Calculated properties

According to r²SCAN+rVV10, bis(dimethylamino)dimethylsilane adsorbed on bare C54-TiSi₂(001) slab (1.57 nm² periodic slab model) (remark: the slab has a lower form) has an adsorption-induced change in cell dipole moment, positive with the positive end outward of 0.74 e Å, a ΔΦ of -0.87 eV, a ZPE correction to E_ads of 0.05 eV and an entropy of adsorption in the harmonic approximation at 250 °C and 1 bar of -219 J/(mol K).
At the r²SCAN+rVV10 level, p-toluidine adsorbed on SiOCH model surface of methylated a-SiO₂ (2.8 Si-CH₃/nm², 1.4 OH/nm²) (1.45 nm² periodic slab model) (remark: one patch of a glass that a learned potential made; the slab may have a lower form) shows an adsorption-induced change in cell dipole moment, positive with the positive end outward of 0.08 e Å, a ZPE correction to E_ads of 0.07 eV and an entropy of adsorption in the harmonic approximation at 250 °C and 1 bar of -195 J/(mol K).